- tetragonal Pb₂HfTiO₆ (space group P4mm): r2SCAN meta-GGA (remark: doubtful: it includes the strain energy of another functional's geometry) energy relative to the Imm2 structure -9.54 meV/atom
- SnSi2 (space group I4/mmm): DFT-LDA (remark: doubtful: it includes the strain energy of another functional's geometry) energy relative to the Imm2 structure 207.4 meV/atom
- 4H-SiC (space group P6₃mc), input structure: variant 2 in space group P63mc: r2SCAN+D3(BJ) energy relative to the Imm2 structure -763.6 meV/atom
- zinc-blende SnC (space group F4̄3m): rev-vdW-DF2 energy relative to the Imm2 structure -255.4 meV/atom
- wurtzite Si₀.₅Ge₀.₅ (space group P6₃mc): revPBE (remark: doubtful: it includes the strain energy of another functional's geometry) energy relative to the Imm2 structure 22.48 meV/atom
- cubic ordered Sn₀.₅Ge₀.₅ (space group F4̄3m): MACE-MPA-0 (machine-learned potential) energy relative to the Imm2 structure -33.37 meV/atom
- orthorhombic BaCaZr₂O₆ (space group Cmmm): rigid-ion Morse (force field) energy relative to the Imm2 structure 15.24 meV/atom